Crystal  System  Method  Remark  Shortest bond length Hf-N [Å]  Longest bond length Hf-N [Å]  Shortest bond length Hf-O (to the surface) [Å]  Longest bond length Hf-O (to the surface) [Å]  Height above the adsorbate-free surface's top heavy atom [Å]
bare monoclinic-phase HfO<sub>2</sub> (-111) substrate  Hf atom (in C9H24HfN3; bonded to 3 N, and to 3 O of the surface) of the adsorbed product of the step Hf(NEtMe)4 → Hf(NEtMe)3* + NEtMe*, 0.76 nm⁻² coverage  r²SCAN+rVV10  the product may have lower forms  2.04  2.20  1.96  2.46  1.1